DFT results

rhombohedral CdHg$_{3}$SeS$_{3}$ in R3m was studied in PBEsol+D3(BJ) (remark: doubtful: it includes the strain energy of another functional's geometry), where its ΔE$_{mix}$ vs. P-43m CdHg$_{3}$Se$_{4}$ and P-43m CdHg$_{3}$S$_{4}$ equals 3.524 meV atom⁻¹. Within GGA-PBEsol, CdHg3Se3S in R3m is found to have a ΔE$_{mix}$ vs. P-43m CdHg$_{3}$Se$_{4}$ and P-43m CdHg$_{3}$S$_{4}$ of 3.611 meV atom⁻¹. orthorhombic CdHg$_{3}$Se$_{2}$S$_{2}$ in Cmm2 was studied in PBE0-1/3 (remark: doubtful: it includes the strain energy of another functional's geometry), where its ΔE$_{mix}$ vs. P-43m CdHg$_{3}$Se$_{4}$ and P-43m CdHg$_{3}$S$_{4}$ equals 5.683 meV atom⁻¹.